Calculated properties

Crystal  Symmetry  System  Theory  Remark  Result
the gas-phase dissociative electron attachment e⁻ + GeFBr2 → GeFBr + Br⁻  -  -  B2GP-PLYP-D3(BJ)//ωB97X-D3(BJ)  not checked against measurements  thermochemical threshold at 0 K -1.91 eV
amorphous HfO$_2$ with 6.7 OH/nm²  -  reaction [C4H10O3P]H* + MoCl5 → [C4H10O3P]MoCl4* + HCl at a full inhibitor layer of butylphosphonic acid (bound by BuPO3H2 + OH* → PC4H10O3* + H2O; 3.3 per nm²), 1.19 nm² supercell, gas pressure 10 Pa  transition-state theory on r2SCAN+rVV10  not checked against measurements; an unconfirmed saddle; one patch of a glass that a learned potential made; the separated products may be too high; with estimated vibrations  log10 of the net turnover frequency in s⁻¹ at 250 °C, neglecting competing reactions -3.5; log10 of the net turnover frequency in s⁻¹ at 400 °C, neglecting competing reactions -2.8; log10 of the net turnover frequency in s⁻¹ at 550 °C, neglecting competing reactions -2.3
substrate-free film of 5 cation layers cut parallel to (100) from crystalline TiO$_2$ of the α-PbO$_2$ structure type (Pbcn)  -  pristine surface, indexed using lattice parameters 4.5, 5.5 and 4.9 Å  one-shot HSE06 on r2SCAN+rVV10 orbitals and geometries  not checked against measurements; the k-mesh can miss a band edge  VBM depth below the mean vacuum level of the two faces 8.83 eV
Gd-doped, O-deficient tetragonal ZrO$_2$ (P42/nmc) with Gd on 6.25% of cation sites and compensating vacancies on 1.56% of O sites  -  polar-phase (111) in-plane lattice, ε$_∥$ = +1%, this phase in its lowest-energy epitaxial orientation, single quasirandom Zr$_{30}$Gd$_2$O$_{63}$ supercell  HSE06 on r2SCAN+rVV10 geometries  not checked against measurements; 4f levels left out  offset of the highest occupied level from that of the polar Pca2_1 film, aligned at the anions -0.13 eV; conduction band minimum relative to that of the polar Pca21 film (aligned at the anions) 0.46 eV
W(NtBu)2(NMe2)2 adsorbed on Ru(0001), with a full layer of H in fcc hollows  -  intact molecule, surface coverage 0.63 nm^-2  r2SCAN+rVV10  not checked against measurements  adsorption energy, negative when adsorption is favourable -1.01 eV
SiH$_2$/Co(0001)  -  -  RPBE//rev-vdW-DF2  the same calculation in rev-vdW-DF2 missed its lab check  formation energy relative to SiH$_4$(g) and H$_2$(g) -0.71 eV
Ge(100)-(2×1) with each dimer carrying OH on one atom and H on the other, OH always on the same side of the row  -  reaction O-H* + Hf(NMe2)4 → O-Hf(NMe2)3* + HNMe2 (first ligand exchange), periodic surface cell, 1.28 nm²  HSE06-D3(BJ)//r2SCAN+rVV10 with a ωB97M-V cluster correction  not checked against measurements  E$_{ads}$ before reaction (negative = bound) -1.44 eV; ΔE$_{rxn}$ from the separated reactants to the separated products -1.59 eV; reaction energy from separated reactants to adsorbed products, before desorption -2.82 eV; product desorption energy 1.23 eV
columbium (Nb)  Im$\bar{3}$m, #229  point defect Y$_{\mathrm{Nb}}$  PBEsol + defect scattering theory  -  dilute-limit defect resistivity per at.% 3.44 μΩ cm per at.%